Simulation summary

With EAM (force field), we obtain for orthorhombic Co<sub>3</sub>AgCu<sub>4</sub> in Pmm2 (remark: without LO-TO splitting) a highest-frequency Γ mode without LO–TO splitting of 279 1/cm.

With rVV10, we obtain for naphthalene (C<sub>10</sub>H<sub>8</sub>) a lowest zone-centre optic mode frequency (negative when imaginary) of 59.42 1/cm.

With GGA-PBEsol, we obtain for rhombohedral CoNi<sub>2</sub>Si<sub>4</sub> in R-3m a density of states within about 0.2 eV of the Fermi energy of 0.389 states/eV per atom, a G<sub>Hill</sub> of 65.45 GPa, a Hill Young's modulus E<sub>H</sub> of 174.9 GPa, a second-order elastic constant C<sub>11</sub> of 243.4 GPa, a second-order elastic constant C<sub>12</sub> of 180.9 GPa and a second-order elastic constant C<sub>13</sub> of 104.0 GPa.

Calculations on orthorhombic Rh<sub>3</sub>Co<sub>2</sub> in Cmmm with PBEsol+SOC yield a density of states within about 0.2 eV of the Fermi energy of 1.332 states/eV per atom, a maximum atom-resolved spin moment of 1.710 μ_B and a maximum absolute local orbital moment of 0.074 μ_B.

Calculations on triclinic C<sub>7</sub>H<sub>7</sub>Cl<sub>2</sub>CuN<sub>7</sub> in P-1 with DD-r2SCANH yield a maximum atom-resolved spin moment of 0.756 μ_B.

Calculations on orthorhombic Al<sub>6</sub>N<sub>3</sub>P<sub>2</sub>As in Pmm2 (at 4 GPa) with r²SCAN yield a computed energy gap of 0.0 eV.

With optB86b-vdW+U, we obtain for C6H8Cl2N2Ni in P2/c a computed energy gap of 2.6 eV.

With GGA-PBEsol, we obtain for FeTi2Ge2 in P4/mbm a volume per atom of 14 A^3/atom.

With MACE-MPA-0 (machine-learned potential), we obtain for orthorhombic PuSi in Pnma a G<sub>Hill</sub> of 26.51 GPa, a Hill Young's modulus E<sub>H</sub> of 72.09 GPa, a ν<sub>H</sub> of 0.360, a longitudinal sound velocity v<sub>l</sub> (polycrystalline) of 3.426 km/s, a S-wave velocity of the polycrystalline material of 1.603 km/s and a θ<sub>D</sub>^el of 192.1 K.

With mBJ, we obtain for orthorhombic Na<sub>2</sub>MnF<sub>4</sub> in Fmmm a maximum atom-resolved spin moment of 4.629 μ_B.

Calculations on cubic MgZrNi<sub>4</sub> in F-43m with HSEsol yield a computed energy gap of 0.0 eV.

With vdW-DF, we obtain for Ti2STe3 in Pm (remark: doubtful: it includes the strain energy of another functional's geometry) a formation energy from the elements of -0.9 eV per atom.

With WC, we obtain for Pd2AuIn in P4/mmm a θ<sub>D</sub>^el of 279.7 K.

Calculations on monoclinic InGaAlTe<sub>3</sub> in Cm (biaxially strained by +2.4% in the (001) plane, cell otherwise fixed) with r2SCAN+D3(BJ) yield an electron band mass of 0.26 m_0.

Calculations on tetragonal CSe<sub>2</sub> in P4<sub>2</sub>/mnm (at 0.5 GPa) with PET-OMAD-S+D3(BJ) (machine-learned potential) yield a G<sub>Hill</sub> of 1.52 GPa, a Hill Young's modulus E<sub>H</sub> of 4.32 GPa, a second-order elastic constant C<sub>11</sub> of 10.49 GPa, a second-order elastic constant C<sub>12</sub> of 7.77 GPa, a second-order elastic constant C<sub>13</sub> of 11.42 GPa and a second-order elastic constant C<sub>33</sub> of 18.36 GPa.

Calculations on Ti<sub>5</sub>Al<sub>2</sub>C<sub>3</sub> MAX phase (biaxial ε<sub>∥</sub> = -2%, (11-20) plane) with r²SCAN yield an out-of-plane strain ε<sub>⊥</sub> for the (11-20) orientation of 0.887 %.